| Formula | Case | Functional | Remark | Result |
|---|---|---|---|---|
| a-SiO2 (4.1 OH/nm²) | band of the bend of OH bonded to Si (the highest in wavenumber of 4 such; one mode per cell), 1.5 nm² cell | DFT (PBEsol) | not checked against measurements; one small patch, and a learned potential made the glass | absolute IR intensity A per cell (E-field perpendicular to the surface) 23 km/mol |
| otherwise H-passivated (110) surface of Si | band of the As-H stretch of AsH2 bonded to Si (one mode per cell) at the reacting site after the step AsH3(g) → AsH2* + H* (at two bonded surface atoms (bare Si and bare Si)), 1.3 nm² cell | DFT (PBEsol) | not checked against measurements; the product may have lower forms; rough, from few k-points | in-plane infrared intensity Ix + Iy per cell 20 km/mol |
| NH2/NH-terminated β-Si3N4(0001) (6.0 NH2 nm⁻², 6.0 NH nm⁻²) | band of the bend of NH bonded to two Si (mixed with the antisymmetric Si-N stretch of NH bonded to two Si; the higher in wavenumber of 2 such; 9 modes per cell), 1.5 nm² cell | r2SCAN+rVV10 | not checked against measurements | absolute IR intensity A per cell (E-field perpendicular to the surface) 130 km/mol |